First-principles data

| crystal | space group | case | functional | remark | highest Γ-point phonon frequency [cm^-1] |
|---|---|---|---|---|---|
| Ge2N2O | Cmc21 | -0.8% biaxial strain in the (001) plane | DFT-PBEsol | without LO-TO splitting | 883 |
| La3YO | Pm-3m | at 1.5 GPa | DFT (LDA) | without LO-TO splitting | 327 |
| monoclinic CsRb2InBr3Cl | Pm | +1.6% biaxial strain in the (001) plane, other dimensions held | DFT-r2SCAN | without LO-TO splitting | 129 |
| rhombohedral cesium iridium sulfide CsIrS2 | R-3m | - | SOGGA | without LO-TO splitting | 341 |
| tetragonal potassium vanadium oxide K3VO4 | I-42m | +2% biaxial strain in the (001) plane | DFT-r2SCAN | without LO-TO splitting | 827 |
| A15 V3Ir | - | +3% uniaxial strain along [001], other dimensions held | DFT-PBEsol | without LO-TO splitting | 326 |
| rhombohedral barium magnesium telluride BaMgTe2 | R-3m | - | DFT-r2SCAN | without LO-TO splitting | 201 |
| tetragonal Nb2VRh intermetallic | P4/mmm | +4.5% biaxial strain in the (001) plane | SG4 | without LO-TO splitting | 266 |
| monoclinic AuNO2F6 | P2/m | at 1.5 GPa | r2SCAN+D3(BJ) | without LO-TO splitting | 2447 |
| Sn2SSe3 | Pm | - | rVV10 | without LO-TO splitting | 267 |
| orthorhombic W5Ag intermetallic | Cmmm | -1% biaxial strain in the (001) plane | DFT-r2SCAN | without LO-TO splitting | 206 |
| trigonal TiMo3Si2C6 | P3m1 | -1.5% uniaxial strain along [0001] | MACE-MPA-0 (machine-learned potential) | without LO-TO splitting | 659 |
| tetragonal lead mercury zinc selenide PbHg2Zn2Se5 | I-4m2 | - | DFT-PBEsol | without LO-TO splitting | 205 |
| tetragonal manganese beryllium zinc oxide MnBeZn2O4 | I-42m | - | DFT-HSE06 | without LO-TO splitting | 658 |
| rhombohedral Cd3Zn2STe4 | R3m | - | Stillinger-Weber (force field) | without LO-TO splitting | 399 |
| Rh4S3OCl4 | P3m1 | - | r2SCAN+rVV10 | without LO-TO splitting | 500 |
| orthorhombic Hf4PdAg intermetallic | Cmmm | - | DFT-HSE06 | without LO-TO splitting | 171 |
| tetragonal AgAlGeO4 | I-4 | - | DFT-r2SCAN | without LO-TO splitting | 885 |
| monoclinic barium molybdenum oxide Ba3MoO6 | C2/m | +1% biaxial strain in the (010) plane | r2SCAN+D3(BJ) | without LO-TO splitting | 759 |
| trigonal lithium titanium nitride Li2TiN2 | P-3m1 | +1.2% uniaxial strain along [1-100] | DFT-r2SCAN | without LO-TO splitting | 693 |
| monoclinic calcium magnesium selenide CaMg5Se6 | C2/m | - | DFT-PBEsol | without LO-TO splitting | 314 |
| orthorhombic Nb5Sn intermetallic | Cmmm | - | DFT-r2SCAN | without LO-TO splitting | 248 |
| KGaSiS4 | I-4 | - | MACE-MPA-0 (machine-learned potential) | without LO-TO splitting | 452 |
| cubic WO3 | - | +2.4% biaxial strain in the (111) plane | DFT-PBEsol | without LO-TO splitting | 576 |
| trigonal NiCu2 intermetallic | P-3m1 | +1.5% uniaxial strain along [11-20] | DFT-HSE06 | without LO-TO splitting | 248 |
| trigonal PbSi2CGe2 | P3m1 | +2% biaxial strain in the (11-20) plane | PET-OMat-S (machine-learned potential) | without LO-TO splitting | 680 |
| monoclinic CuSbTe | C2/c | - | DFT-r2SCAN | without LO-TO splitting | 207 |
| monoclinic SrNi3ZnAl intermetallic | P2/m | - | MACE-MPA-0 (machine-learned potential) | without LO-TO splitting | 280 |
| cubic TiPtAl2 intermetallic | Fm-3m | - | DFT-PBEsol | without LO-TO splitting | 327 |
| Al2CO | I-42d | - | DFT-r2SCAN | without LO-TO splitting | 827 |
| tetragonal VAu intermetallic | P4/nmm | - | MACE-MPA-0 (machine-learned potential) | without LO-TO splitting | 168 |
| trigonal Ga5AlN4P2 | P3m1 | - | DFT-PBEsol | without LO-TO splitting | 634 |